DFT results

SrGa$_{2}$As$_{2}$ (space group P2$_{1}$/c) | HSE06 with spin-orbit coupling | calculated band gap 1.50 eV
LuRhO$_{3}$ (space group Pnma) | HSE06 hybrid DFT | calculated band gap 2.81 eV; vs experiment: band gap 2.2 eV (perovskite, approximate)
FeV$_{3}$(PO$_{4}$)$_{6}$ (space group R3) | r2SCAN+U | calculated band gap 1.53 eV
Ba$_{2}$SrTi$_{2}$O$_{7}$ (space group I4/mmm) | HSE06 hybrid DFT | calculated band gap 3.48 eV
patrónite (vanadium tetrasulfide) | HSE06 hybrid DFT | calculated band gap 2.47 eV; vs experiment: band gap 1.0 eV (approximate)
Pd$_{8}$Au$_{2}$Ge (space group C2/m) | r2SCAN meta-GGA | calculated band gap 0.00 eV
Sr$_{2}$Al$_{2}$Si$_{3}$ (space group C2/m) | r2SCAN meta-GGA | calculated band gap 0.00 eV
Ca2Ti3O8 (space group C2/m) | DD-RSH-CAM | calculated band gap 5.85 eV